We ran rVV10 on a two-dimensional structure of Mo₂S₄Te₂W in Cm (1 layer) and found that its ionisation energy is 5.4 eV.
We ran r²SCAN on a neutral Ni-on-Fe antisite in FeCoNiAl in F-43m (32-atom cell, from the pure elements) and found that its ΔE_f is 0.1 eV.
We ran PBEsol on FeCoNi in P4/mmm and found that its wavenumber of the lowest-lying optical phonon at the Brillouin zone centre (negative if imaginary) is 109.8 cm-1.
When a neutral In-on-Mg antisite (site 3 of 5) in Mg12In3Ga in P4/mmm (32-atom cell, from the pure elements) is calculated with HSE06 (remark: doubtful: it includes the strain energy of another functional's geometry), the ΔE_f is 0.0 eV.
When hexagonal lutetium oxide is calculated with HSE06, the modulus of rigidity (Hill average) is 46.78 GPa, the modulus of elasticity (Hill average) is 128.0 GPa, the elastic modulus C11 is 276.8 GPa, the elastic modulus C12 is 156.8 GPa, the elastic modulus C13 is 106.8 GPa and the elastic modulus C33 is 200.1 GPa. When Lu2O3 (Ia-3) is measured, the Young's modulus is 178 GPa (ceramic). When Lu2O3 (Mn2O3 type, Ia-3) is measured, the shear modulus is 69.31 GPa (polycrystal, 293 K, 96% dense, resonance).
When an yttrium-for-tin substitution in MnSn₂ (manganese distannide) in I4/mcm (1 in 16) is calculated with PBEsol+DMFT, the largest persistent d-electron local moment in the paramagnet is 3.269 Bohr magnetons and the largest instantaneous d-shell magnetic moment is 3.475 Bohr magnetons.
We ran LDA on a tantalum-for-niobium substitution in NbO₈TiW in Amm2 (1 in 4) and found that its electronic DOS in a window of about ±0.4 eV centered on the Fermi energy is 0.514 states/eV per atom, its net spin magnetisation per cell is 0.005 Bohr magnetons and its largest on-site spin moment is 0.001 Bohr magnetons.
We ran vdW-DF-cx on a (010)-oriented Bi₂FInO₄ surface in C2/m (5.1 Å film) and found that its calculated energy gap is 1.3 eV.
When Au2Cu2SnSb in I4mm is calculated with SCAN+rVV10, the electronic DOS in a window of about ±0.4 eV centered on the Fermi energy is 0.318 states/eV per atom.
We ran r²SCAN on In3P2Sb in Cm and found that its lattice parameter along the a axis is 14.38 Å, its lattice parameter b is 4.318 Å and its length of lattice vector c is 12.28 Å.
We ran rVV10 on Sr2CdO3 in Immm (remark: doubtful) and found that its hole conductivity effective mass (directional harmonic mean) is 1.138 m0.
When a neutral calcium vacancy (site 2 of 2) in AuCa₂Sr₂ in C2/m (30-atom cell) is calculated with r²SCAN (remark: doubtful: a label or description may not fit the structure that was computed), the electronic DOS in a window of about ±0.4 eV centered on the Fermi energy is 0.947 states/eV per atom.